According to PET-OMat-S (machine-learned potential), V2Ni3 (space group Cmcm) has an E_f of -0.2 eV per atom.

According to MS1, NbNi2Fe (space group #123) (remark: doubtful: it includes the strain energy of another functional's geometry) has an E_f of 0.0 eV per atom.

According to DFT (PBEsol), Pb4V3O10 (space group #139) (remark: doubtful) has an E_f of -1.9 eV per atom.

At the HSE06 hybrid DFT level, Au4CuGa (space group Cmmm) (remark: doubtful: it relaxed to a cell whose proportions differ from the given one's by over 8%) shows an E_f of -0.1 eV per atom.

According to HSE06 hybrid DFT, Mo2SnS2Se4 (space group #156) (remark: doubtful: it includes the strain energy of another functional's geometry) has an E_f of -0.4 eV per atom.

According to DFT (PBEsol), KLaHf2O6 (space group #123) has an E_f of -3.4 eV per atom.

According to r2SCAN+D3(BJ)+SOC, TaNbSe (space group #74) (remark: doubtful: it includes the strain energy of another functional's geometry) has an E_f of -0.6 eV per atom.

At the r2SCAN+rVV10 level, CdPtAu6 (space group #139) (remark: doubtful: it includes the strain energy of another functional's geometry) shows an E_f of -0.1 eV per atom.